First-principles data

[DFT (LDA)] AlN (wurtzite), Yb content 16.7% of cation sites, 0 GPa, Al40Yb8N48 quasirandom supercell, single configuration (remark: the same calculation in r2SCAN+rVV10 missed its lab check): high-frequency relative permittivity ε_∞ perpendicular to c = 4.97, ε_∞ parallel to c = 5.16
[r²SCAN+rVV10] adatom of S on the S face on free-standing monolayer MoSSe (Janus 2H): q at E_F = E_VBM + E_g/2 = 0.00 e
[r²SCAN+rVV10] SiH2(NEt2)2 adsorbed on bare AlN(10-10), molecular adsorption, coverage 0.59 nm⁻² (remark: not checked against measurements; partly dissociated, with a bond stretched by over 18%): adsorption energy, negative when adsorption is favourable = -4.53 eV
[r²SCAN+rVV10] ZnEt2 adsorbed on bare In0.5Ga0.5As(110), molecular adsorption, coverage 0.51 nm⁻² (remark: the alloy is an ordered stand-in): total Bader charge summed over the adsorbate atoms, net of nuclear charge = 0.00 e, vacuum level shift upon adsorption = -0.29 eV
[rev-vdW-DF2] *Ir(CH2CHCH2)2 + *O → *Ir(CH2CHCH2) + *CH2CH(CH2)O on Ir(211) (remark: this method missed its lab check; only an estimate, as no saddle converged): activation barrier from reactants adsorbed at infinite separation = 2.59 eV
[DFT (LDA)] polar orthorhombic (Pca21) Hf0.5Zr0.5O2 with Mg on 3.12% of the cation sites and compensating vacancies on 1.56% of the O sites, (001) film at -3% biaxial strain, one quasi-random Zr16Hf15MgO63 cell, single domain, axis 1 the long one and 3 along the polarization as counted from fluorite (remark: not checked against measurements): elastic stiffness constant C11 = 460 GPa, elastic stiffness constant C22 = 399 GPa, elastic stiffness constant C33 = 442 GPa, elastic stiffness constant C23 = 172 GPa, elastic stiffness constant C13 = 160 GPa, elastic stiffness constant C12 = 236 GPa
[hybrid DFT (HSE06)] monoclinic hafnia (space group No. 14), Bi on the Hf site, minimum-energy configuration at every charge state (remark: not checked against measurements): hydrostatic strain-induced shift in formation energy for charge state q = -1 at ΔV/V = -1.5%, with E_F at the valence band maximum = 237 meV, hydrostatic strain-induced shift in formation energy for charge state q = -1 at ΔV/V = +1.5%, with E_F at the valence band maximum = -233 meV, change in defect formation energy at -2% biaxial strain in the (001) plane for charge state -1, with the Fermi level at the VBM = 469 meV, change in defect formation energy at +2% biaxial strain in the (001) plane for charge state -1, with the Fermi level at the VBM = -441 meV, ΔE_f (q = -1, E_F = E_VBM) at -1% strain under uniaxial stress along [100] = 103 meV, ΔE_f (q = -1, E_F = E_VBM) at +1% strain under uniaxial stress along [100] = -108 meV
[HSE06 ΔSCF on r²SCAN geometries] amorphous InGaZnO4 of low density (4.75 g/cm³), Ga atom (neighbours O at 1.84, 1.87 and 1.87 Å; H at 1.62 Å; nearest metal Zn at 3.16 Å; 1.62 Å from the defect) at an O vacancy holding two H (charge 0; as two H on metals; the missing O was bonded to 2 In, 1 Ga and 1 Zn; nearest metals In at 2.0 Å, Ga at 2.3 Å, In at 2.5 Å, Zn at 2.5 Å and Zn at 3.4 Å) (remark: not checked against measurements; a learned potential made the glass): E_B(Ga 2p) − ⟨E_B(Ga 2p, defect-free film)⟩ = 0.10 eV
[HSE06 ΔSCF on r²SCAN+rVV10 geometries] NH2/NH-terminated β-Si3N4(0001) with 6.0 NH2 nm⁻² and 6.0 NH nm⁻², C atom (in CO; bonded to O, and to N and Si of the surface) of reacted CO (turned into CH2NO (with NH2 from the slab, on Si)), adsorbate coverage of 0.67 per nm² (remark: not checked against measurements; other products may be lower; less sure, as electrons probably drifted into a level that the hole pulls down): ΔE_B(C 1s) relative to O-bonded C in CO gas = -5.43 eV
[r²SCAN + T-matrix and Boltzmann transport] 4H-silicon carbide, Au on the C site, 4H, hex. C site, net charge +1, 1E+20 defects/cc, excl. free-carrier scattering (remark: this method missed its lab check on dopants that give free carriers; the defect's scattering is probably a little low): avg. phonon-defect scattering rate (ΔIFC only, f = 2 THz) = 56 ns⁻¹, avg. phonon-defect scattering rate (ΔIFC only, f = 3 THz) = 710 ns⁻¹, avg. phonon-defect scattering rate (ΔIFC only, f = 4 THz) = 110 ns⁻¹, avg. phonon-defect scattering rate (ΔIFC only, f = 6 THz) = 96 ns⁻¹, avg. phonon-defect scattering rate (ΔIFC only, f = 8 THz) = 190 ns⁻¹, avg. phonon-defect scattering rate (ΔIFC only, f = 12 THz) = 140 ns⁻¹
[optB88-vdW//rev-vdW-DF2] Ru(CO)4 adsorbed on Ru(0001) precovered with 3.9 H per nm², 1.02 nm² cell (remark: the same calculation in rev-vdW-DF2 missed its lab check on clean surfaces; a ligand is bound by another atom than usual; an adsorbed state may be short-lived; it may split as it lands; the search may have missed a lower arrangement of the layer): E_ads − E_ads(clean surface), positive if weaker = 0.06 eV
[harmonic transition-state theory on RPBE//rev-vdW-DF2] the reaction cyclo[C(O)CHCHCHCHCHCHCH]* → cyclo[C(O)CCHCHCHCHCHCH]* + H* on Cu(111): lg(k_fwd/s⁻¹) at 200 °C = 1.2, lg(k_fwd/s⁻¹) at 300 °C = 3.3, lg(k_fwd/s⁻¹) at 400 °C = 4.9, log10(k_rev/s⁻¹) at 300 °C, per site at unit coverages = 8.2